Computed values

| compound | symmetry | system | functional | remark | formation enthalpy [eV] |
|---|---|---|---|---|---|
| thallium gallium oxide (TlGaO2) | Ima2 | neutral interstitial argon, 32-atom cell, μ_i = μ_i(pure element) | SOGGA | doubtful: it includes the strain energy of another functional's geometry | 3.3 |
| MgAl2GeN4 | Pm | neutral Mg-on-Ge antisite, 32-atom cell, from the pure elements | SevenNet-0 (machine-learned potential) | - | 1.5 |
| ordered Cs0.2Rb0.8F | C2/m | neutral cesium-on-rubidium antisite (site 2 of 2), 30-atom cell, μ_i = μ_i(pure element) | PBEsol | - | 0.0 |
| La-Pd-In compound LaPdIn | P31m | neutral palladium vacancy (next to 6 In and 3 La), 27-atom cell, μ_i = μ_i(pure element) | PET-OMat-S (machine-learned potential) | - | 1.6 |
| La6CN2O3 | C2/m | neutral interstitial lanthanum, 36-atom cell, μ_i = μ_i(pure element) | r²SCAN+D3(BJ) | - | 5.7 |
| SrRu2GeP | I4mm | neutral O interstitial, 25-atom cell, from the pure elements | optB88-vdW | doubtful: it includes the strain energy of another functional's geometry | -2.9 |
| cubic Laves phase HfMo2 | - | neutral hafnium vacancy, hafnium-rich, 24 atoms/cell | PBEsol | - | 5.8 |
| Ta-Nb-In compound TaNb6In | Pm-3 | neutral niobium-on-tantalum antisite, 32-atom cell, μ_i = μ_i(pure element) | PBEsol | - | 0.1 |
| vanadium tantalum niobium carbide (VTa4NbC6) | P3m1 | neutral niobium vacancy, 48-atom cell, μ_i = μ_i(pure element) | PET-OMat-S (machine-learned potential) | - | 3.7 |
| ordered In0.5Al0.5Sb | R3m | neutral indium-on-aluminum antisite (site 1 of 2), 32-atom cell, μ_i = μ_i(pure element) | vdW-DF2 | doubtful: it includes the strain energy of another functional's geometry | 0.9 |
| CrMo3C2N2 | P3m1 | neutral Mo vacancy (next to 6 C), 32-atom cell, from the pure elements | PET-MAD-S 1.6 (machine-learned potential) | - | 3.8 |
| Ti2MoC2Si | P-6m2 | neutral titanium vacancy (3-fold site), 48-atom cell, μ_i = μ_i(pure element) | PBEsol | - | 5.5 |